{"compound": "4H-SiC with a nitrided SiO2 dielectric on its polar faces", "system": "C atom (bonded to 4 Si at 1.85 to 1.97 Å; 3.7 Å from the defect's centre; 3.9 Å into the 4H-SiC from the interface at the Si face (0001) of 4H-SiC) at interstitial H (charge -1; 2.5 Å into the 4H-SiC from the interface at the Si face (0001) of 4H-SiC) in a stack", "method": "PBEsol ΔSCF on HSE06 geometries", "remark": "atoms' shifts narrowly missed their lab check; one small model of the interface", "C 1s core-level shift relative to the mean binding energy inside defect-free 4H-SiC [eV]": -0.77, "initial-state term of the C 1s XPS chemical shift, measured from the mean peak position within the 4H-SiC of the defect-free model [eV]": -0.77, "C 1s binding energy shift due to final-state effects, relative to the average inside the 4H-SiC with the defect absent [eV]": 0.00}
{"compound": "bare NiAl(110) surface", "system": "C atom (bonded to 3 H and N; C-N 1.48 Å; one of 5 alike) of intact adsorbed Al(NMe2)3, areal coverage of 1.08 per square nanometer", "method": "r2SCAN ΔSCF on r2SCAN+rVV10 geometries", "remark": "not checked against measurements", "core-level C 1s binding-energy shift (relative to C bonded to 3 H and N in gaseous Al(NMe2)3, after adding the adsorbate-free surface's work function) [eV]": -0.84, "initial-state part of the C 1s shift (relative to C bonded to 3 H and N in gaseous Al(NMe2)3, after adding the adsorbate-free surface's work function) [eV]": 1.17, "final-state (screening) part of the C 1s shift (relative to C bonded to 3 H and N in gaseous Al(NMe2)3, after adding the adsorbate-free surface's work function) [eV]": -2.01}
{"compound": "clean (010)-oriented NiSi surface (Pnma convention, b shorter than a and c)", "system": "C atom (in C4H10AlO; bonded to H, O and 2 C) of reacted AlMe2(OiPr) (split into C4H10AlO (on Ni and Si) and CH3 (on Si)), areal coverage of 0.44 per square nanometer", "method": "r2SCAN ΔSCF on r2SCAN+rVV10 geometries", "remark": "not checked against measurements; the thin slab distorts; the surface is metastable, as it has a lower form; other products may be lower", "core-level C 1s binding-energy shift (relative to C bonded to H, O and 2 C in gaseous AlMe2(OiPr), after adding the adsorbate-free surface's work function) [eV]": -0.34, "initial-state part of the C 1s shift (relative to C bonded to H, O and 2 C in gaseous AlMe2(OiPr), after adding the adsorbate-free surface's work function) [eV]": 1.70, "final-state (screening) part of the C 1s shift (relative to C bonded to H, O and 2 C in gaseous AlMe2(OiPr), after adding the adsorbate-free surface's work function) [eV]": -2.04}
{"compound": "clean (111) surface of copper", "system": "C atom (bonded to O and 2 C; one of 2 alike) of intact adsorbed acetylacetone (enol), areal coverage of 1.14 per square nanometer", "method": "PBEsol ΔSCF on r2SCAN+rVV10 geometries", "remark": "not checked against measurements", "core-level C 1s binding-energy shift (relative to C bonded to O and 2 C in gaseous Hacac, 1.25, 1.43 and 1.50 Å from its heavy neighbours, after adding the adsorbate-free surface's work function) [eV]": -2.07}
{"compound": "amorphous Al2O3 with a surface OH density of 7.2 nm⁻²", "system": "C atom (bonded to 2 H, N and C; one of 2 alike) of intact adsorbed SiH3(NEt2), areal coverage of 0.90 per square nanometer", "method": "PBEsol ΔSCF on r2SCAN+rVV10 geometries", "remark": "not checked against measurements; one small patch, and a learned potential made the glass; the surface is metastable, as it has a lower form", "core-level C 1s binding-energy shift (relative to C bonded to 2 H, N and C in gaseous SiH3(NEt2)) [eV]": -0.31}
{"compound": "bare Si(100), with buckled dimers (p(2×2))", "system": "C atom (bonded to O and Mo, and to Si of the surface) of intact adsorbed Mo(CO)6, coverage 0.85 per nm²", "method": "PBEsol ΔSCF on r2SCAN+rVV10 geometries", "remark": "not checked against measurements; at best metastable, as a reacted form is lower; less sure, as electrons probably drifted into a level that the hole pulls down", "core-level C 1s binding-energy shift (relative to C bonded to O and Mo in gaseous hexacarbonylmolybdenum) [eV]": -2.92}
{"compound": "bare Ir(111)", "system": "C atom (bonded to H, 2 C and Ru; one of 7 alike) of intact adsorbed Ru(EtCp)2, coverage 0.98 per nm²", "method": "RPBE ΔSCF on r2SCAN+rVV10 geometries", "remark": "not checked against measurements; partly dissociated, with a bond stretched by over 18%; at best metastable, as a reacted form is lower", "C 1s core-level shift (CLS), vacuum-aligned by adding the adsorbate-free surface's work function, referenced to C bonded to H, 2 C and Ru in an isolated Ru(EtCp)2 molecule (heavy-neighbour distances 1.43, 1.43 and 2.18 Å) [eV]": 0.23}
{"compound": "(0001) face of ruthenium with 25% of its hcp hollows filled by oxygen in a 2×2 superstructure", "system": "C atom (in C5H5; bonded to H and 2 C, and to Ru of the surface; C-C 1.43 to 1.47 Å, C-surface Ru 2.24 Å; one of 3 alike) of the adsorbed product of the step RuCp2 → Ru(C5H5)* + C5H5*, areal coverage of 0.99 per square nanometer", "method": "PBEsol ΔSCF on r2SCAN+rVV10 geometries", "remark": "not checked against measurements; the product may have lower forms", "C 1s core-electron binding energy shift (ΔCEBE) from C attached to H, 2 C and Ru in an isolated RuCp2 molecule after adding the work function of the surface without adsorbate [eV]": -0.82}
{"compound": "sinoite (Si2N2O)", "system": "complex of a carbon-on-nitrogen substitution and a phosphorus-on-silicon substitution, charge 0, atom: C with 1 P at 1.65 Å and 2 Si at 1.78 Å, part of the defect", "method": "HSE06 ΔSCF on r2SCAN geometries", "remark": "such values missed their lab check", "C 1s core-level shift with respect to C_N in the -1 charge state [eV]": 1.76}
{"compound": "α-cristobalite SiO2(101) with 4.9 single silanols per nm²", "system": "C atom (in C10H23MoN3; bonded to 2 H and N) of the adsorbed product of the step O-Mo(NtBu)2(NMe2)* + O → O-Mo(NtBu)2(NMeCH2)* + OH (earlier: Mo(NtBu)2(NMe2)2 binds at O-H and loses NMe2 as HNMe2), coverage 0.61 per nm²", "method": "PBEsol ΔSCF on r2SCAN+rVV10 geometries", "remark": "not checked against measurements; the product may have lower forms; less sure, as electrons probably drifted into a level that the hole pulls down", "core-level C 1s binding-energy shift (relative to C bonded to 3 H and N in gaseous Mo(NtBu)2(NMe2)2) [eV]": -0.09}
{"compound": "TiN(111), with a full layer of O in the places of the next N, and H on one O in three", "system": "C atom (in a molecule with no bond to the surface; bonded to 3 H and N; one of 3 alike) of intact adsorbed NMe3, coverage 1.08 per nm²", "method": "RPBE ΔSCF on r2SCAN+rVV10 geometries", "remark": "not checked against measurements; an idealized termination; the hole is probably overscreened in this small cell; a charge-transfer final state, so the main line may lie higher", "core-level C 1s binding-energy shift (relative to C bonded to 3 H and N in gaseous NMe3, after adding the adsorbate-free surface's work function) [eV]": -0.37}
{"compound": "clean (110) surface of molybdenum", "system": "C atom (in CH3; bonded to 3 H, and to 3 Mo of the surface) of reacted SiMe2(NMe2)2 (split into C5H15N2Si (on Mo) and CH3 (on Mo)), areal coverage of 0.89 per square nanometer", "method": "PBEsol ΔSCF on r2SCAN+rVV10 geometries", "remark": "not checked against measurements; other products may be lower", "C 1s core-electron binding energy shift (ΔCEBE) from C attached to 3 H and one Si in an isolated SiMe2(NMe2)2 molecule after adding the work function of the surface without adsorbate [eV]": -0.50}
{"compound": "bare RuAl(110) surface", "system": "C atom (in C5MoO5; bonded to O and Mo; one of 2 alike) of reacted Mo(CO)6 (split into C5MoO5 (on Al and Ru) and CO (on Al and Ru)), areal coverage of 1.00 per square nanometer", "method": "r2SCAN ΔSCF on r2SCAN+rVV10 geometries", "remark": "not checked against measurements; other products may be lower", "chemical shift ΔE_b of the C 1s photoelectron line after adding the work function of the surface without adsorbates, taking C attached to O and Mo in gas-phase Mo hexacarbonyl as zero [eV]": -2.93, "initial-state part of the C 1s shift (relative to C bonded to O and Mo in gaseous hexacarbonylmolybdenum, after adding the adsorbate-free surface's work function) [eV]": -0.49, "final-state (screening) part of the C 1s shift (relative to C bonded to O and Mo in gaseous hexacarbonylmolybdenum, after adding the adsorbate-free surface's work function) [eV]": -2.44}
{"compound": "bare C54-TiSi2(001)", "system": "C atom (bonded to H and 2 C; one of 4 alike) of intact adsorbed RuCp2, coverage 0.64 per nm²", "method": "r2SCAN ΔSCF on r2SCAN+rVV10 geometries", "remark": "not checked against measurements; the thin slab distorts; the surface is metastable, as it has a lower form; partly dissociated, with a bond stretched by over 18%; a charge-transfer final state, so the main line may lie higher", "C 1s core-electron binding energy shift (ΔCEBE) from C attached to H, 2 C and Ru in an isolated RuCp2 molecule after adding the work function of the surface without adsorbate [eV]": -2.16, "final-state (screening) part of the C 1s shift (relative to C bonded to H, 2 C and Ru in gaseous RuCp2, after adding the adsorbate-free surface's work function) [eV]": -1.85}
{"compound": "bare Pt(111)", "system": "C atom (in C5H5Ru; bonded to H, 2 C and Ru; one of 5 alike) of the adsorbed product of the step RuCp2 → Ru(C5H5)* + C5H5*, coverage 0.94 per nm²", "method": "PBEsol ΔSCF on r2SCAN+rVV10 geometries", "remark": "not checked against measurements; the program warned about the relaxation's electronic state; the product may have lower forms", "C 1s core-electron binding energy shift (ΔCEBE) from C attached to H, 2 C and Ru in an isolated RuCp2 molecule after adding the work function of the surface without adsorbate [eV]": 0.10}
{"compound": "clean (111) surface of rhodium", "system": "C atom (bonded to 3 H and N; one of 6 alike) of intact adsorbed ZrCp(NMe2)3, areal coverage of 1.01 per square nanometer", "method": "RPBE ΔSCF on r2SCAN+rVV10 geometries", "remark": "not checked against measurements", "C 1s core-level shift (CLS) referenced to C bonded to 3 H and N in a free ZrCp(NMe2)3 molecule, with the adsorbate-free substrate's work function added [eV]": -0.47}
{"compound": "AlN(0001), with NH2 on three in four of the top Al atoms and NH3 on the rest", "system": "C atom (in C5HF6O2, which has no bond to the surface; bonded to 3 F and C; one of 2 alike) of reacted hexafluoroacetylacetone (enol) (split into C5HF6O2 (with no bond to the surface) and H (on N)), coverage 1.00 per nm²", "method": "r2SCAN ΔSCF on r2SCAN+rVV10 geometries", "remark": "not checked against measurements; the slab has an unscreened polarization field; other products may be lower", "C 1s binding energy shift relative to gas-phase Hhfac (C bonded to 3 F and C, at 1.34, 1.34, 1.34 and 1.52 Å from its heavy neighbors) [eV]": -3.25, "initial-state part of the C 1s shift (relative to C bonded to 3 F and C in gaseous Hhfac, 1.34, 1.34, 1.34 and 1.52 Å from its heavy neighbours) [eV]": -2.18, "final-state (screening) part of the C 1s shift (relative to C bonded to 3 F and C in gaseous Hhfac, 1.34, 1.34, 1.34 and 1.52 Å from its heavy neighbours) [eV]": -1.07}
{"compound": "hydroxylated m-HfO2(-111) with terminal and bridging OH coverages of 2.3 and 2.3 nm⁻²", "system": "C atom (in C12H27HfO3; bonded to 3 H and C; one of 9 alike) of the adsorbed product of the step O-H* + Hf(OtBu)4 → O-Hf(OtBu)3* + tBuOH, areal coverage of 0.76 per square nanometer", "method": "PBEsol ΔSCF on r2SCAN+rVV10 geometries", "remark": "not checked against measurements; the product may have lower forms", "core-level C 1s binding-energy shift (relative to C bonded to 3 H and C in gaseous Hf(OtBu)4) [eV]": 0.13}
{"compound": "β-Si3N4(0001) slab terminated by 6.0 NH2 and 6.0 NH per square nanometer of surface", "system": "C atom (in C6H23HfN6Ti; bonded to 3 H and N; one of 6 alike) of the adsorbed product of the step Hf-N-H* + Ti(NMe2)4 → Hf-N-Ti(NMe2)3* + HNMe2 (earlier: HfCl4 binds at N-H and loses Cl as HCl, then NH3 replaces the grafted group's Cl with NH2, releasing HCl (three times)), areal coverage of 0.67 per square nanometer", "method": "r2SCAN ΔSCF on r2SCAN+rVV10 geometries", "remark": "not checked against measurements; the product may have lower forms", "C 1s core-level shift (CLS) referenced to C bonded to 3 H and N in a free Ti(NMe2)4 molecule [eV]": -1.89, "initial-state part of the C 1s shift (relative to C bonded to 3 H and N in gaseous Ti(NMe2)4) [eV]": -0.99, "final-state (screening) part of the C 1s shift (relative to C bonded to 3 H and N in gaseous Ti(NMe2)4) [eV]": -0.90}
{"compound": "C", "space_group": "No. 227", "system": "silicon-vacancy complex, charge -2, atom: C with 3 C at 1.51 to 1.55 Å and 1 Si at 1.96 Å, 2.0 Å from the defect", "method": "HSE06 ΔSCF on r2SCAN geometries", "remark": "such values missed their lab check", "C 1s binding energy shift with respect to the pristine bulk [eV]": -3.51}
{"compound": "clean (110) surface of tungsten", "system": "C atom (in CH3Ga; bonded to 3 H and Ga) of reacted GaMe3 (split into CH3Ga (on W) and 2 × CH3 (on W)), areal coverage of 0.88 per square nanometer", "method": "PBEsol ΔSCF on r2SCAN+rVV10 geometries", "remark": "not checked against measurements; other products may be lower", "C 1s binding energy shift with respect to C bound to 3 H and one Ga in gaseous trimethylgallium after addition of the adsorbate-free substrate's work function [eV]": -1.04}
{"compound": "clean (0001) surface of cobalt", "system": "C atom (in C6H15NSi; bonded to 3 H and C; one of 4 alike) of reacted SiH3(NiPr2) (split into C6H15NSi (on Co) and 2 × H (on Co)), areal coverage of 1.19 per square nanometer", "method": "PBEsol ΔSCF on r2SCAN+rVV10 geometries", "remark": "not checked against measurements; other products may be lower; the hole is probably overscreened in this small cell; a charge-transfer final state, so the main line may lie higher", "C 1s core-level shift relative to C bonded to 3 H and one C in gas-phase SiH3(NiPr2) after adding the work function of the adsorbate-free surface [eV]": -0.03}
{"compound": "clean Si-Co-Si trilayer-terminated CoSi2(111)", "system": "C atom (bonded to 3 H and C; one of 4 alike) of intact adsorbed Hf(NEtMe)4, areal coverage of 0.91 per square nanometer", "method": "r2SCAN ΔSCF on r2SCAN+rVV10 geometries", "remark": "not checked against measurements; the hole is probably overscreened in this small cell", "core-level C 1s binding-energy shift (relative to C bonded to 3 H and C in gaseous Hf(NEtMe)4, after adding the adsorbate-free surface's work function) [eV]": 0.60, "final-state (screening) part of the C 1s shift (relative to C bonded to 3 H and C in gaseous Hf(NEtMe)4, after adding the adsorbate-free surface's work function) [eV]": -1.42}